At the r²SCAN with HSE06 band edges level, a titanium-on-scandium antisite defect in TiSc2CaO6 (R3) (Wyckoff site 3a, x = 0, y = 0, z = 0.22) (remark: further charges may be stable) shows a number of unpaired electrons in the +1 charge state of 0.00 and a number of unpaired electrons in the 0 charge state of 1.
According to r²SCAN with HSE06 band edges, fluorine substituting for oxygen in Ba4NaSb3O12 (Im-3m) (atomic position 12e: 0.27, 0, 0) has a number of unpaired electrons in the +1 charge state of 0.00, a number of unpaired electrons in the 0 charge state of 1 and a number of unpaired electrons in the -1 charge state of 0.00.
According to r²SCAN+rVV10 with HSE06 band edges, arsenic substituting for tellurium in Nb2SiTe4 (P2_1/c) (atomic position 4e: 0.38, 0.52, 0.62) has a number of unpaired electrons in the 0 charge state of 1 and a number of unpaired electrons in the -1 charge state of 0.00.
At the r²SCAN with HSE06 band edges level, a native oxygen interstitial in cubic spinel zinc indate shows a number of unpaired electrons in the +2 charge state of 2, a number of unpaired electrons in the +1 charge state of 1 and a number of unpaired electrons in the 0 charge state of 0.00.
According to r²SCAN with HSE06 band edges, a native lanthanum interstitial in AlLa3O6 (Cmc2_1) has a number of unpaired electrons in the +3 charge state of 0.00, a number of unpaired electrons in the +2 charge state of 1, a number of unpaired electrons in the +1 charge state of 0.00, a number of unpaired electrons in the 0 charge state of 1 and a number of unpaired electrons in the -1 charge state of 0.00.
According to r²SCAN with HSE06 band edges, lithium substituting for strontium in CaSr4O5 (I4/m) (remark: further charges may be stable) has a number of unpaired electrons in the +1 charge state of 0.00, a number of unpaired electrons in the 0 charge state of 1 and a number of unpaired electrons in the -1 charge state of 0.00.
According to r²SCAN+rVV10 with HSE06 band edges, a lithium interstitial defect in bismuthyl nitrate (BiO(NO3)) (Pcca) (remark: further charges may be stable) has a number of unpaired electrons in the +1 charge state of 0.00 and a number of unpaired electrons in the 0 charge state of 1.
According to r²SCAN with HSE06 band edges, Zn on Si's site in β-Si3N4 (P63/m) (remark: further charges may be stable) has a number of unpaired electrons in the 0 charge state of 2, a number of unpaired electrons in the -1 charge state of 1 and a number of unpaired electrons in the -2 charge state of 0.00.